Task: estimate the DFT (PBE) result for Li₂PTaO₆ (#146) (remark: doubtful).
Answer: hole mass (harmonic mean over directions) 3.193 m_e

Task: estimate the PBEsol+D3(BJ) result for CsRbSnI6 (F-43m) (+2.25% uniaxial strain along [111], other dimensions held).
Answer: energy relative to the unstrained cell 1.884 meV/atom and uniaxial stress, positive in tension 0.686 GPa

Q: What does r2SCAN+rVV10 give for indium monofluoride (#225)?
A: The volume is 20 Å³/atom.

Task: estimate the DFT-LDA result for perovskite strontium cobaltite.
Answer: density of states within about 0.2 eV of the Fermi level 0.693 states/eV per atom, spin polarisation near the Fermi level -74.86 % and largest spin moment on one atom 1.821 μB
In experiments on it, the ordered moment is 2.1 μB (cubic perovskite, polycrystal, for Co, electrochemical synthesis).